the reaction Hf(N(CH3)2)N* → HfN* + N(CH3)2* on Hf/N-terminated HfN(100)
functional: r2SCAN+rVV10//rev-vdW-DF2
remark: the same calculation in rev-vdW-DF2 missed its lab check; the program warned about an electronic state
forward activation barrier from the adsorbed reactant: 0.97 eV

slab model of the monoclinic Hf<sub>0.5</sub>Zr<sub>0.5</sub>O<sub>2</sub> (111) surface (P21/c, free-standing, 5 cation layers), Hf/Zr alternating plane by plane, after adsorption of 1 HF per side per 49 Å² cell
functional: r2SCAN on r2SCAN+rVV10 geometries
remark: not checked against measurements
E<sub>surf</sub> (mean of both faces, relative to the crystal and free HF at 0 K): 0.68 J m⁻²
energy measured from the monoclinic (P21/c) bulk and a reservoir of free HF at 0 K: 207.5 meV per cation
average adsorption energy E<sub>ads</sub> per HF molecule, referenced to the clean slab (negative if favourable): -2.237 eV

single boron atom substituted into the copper lattice 5.4 Å beneath the (100) face
functional: BEEF-vdW on rescaled rev-vdW-DF2 geometries
remark: the same calculation in rev-vdW-DF2 missed its lab check on pure metals
substitutional incorporation energy (B source: gaseous BH<sub>3</sub> minus 3/2 H<sub>2</sub>, Cu sink: crystalline Cu): 1.04 eV

reaction CF<sub>2</sub>=CH(g) → CF<sub>2</sub>C(g) + H(g), parent molecule: 2,2-difluorovinyl radical
functional: PBE0-D3(BJ)//ωB97X-D3(BJ)
remark: not checked against measurements
bond dissociation energy D_0: 4.57 eV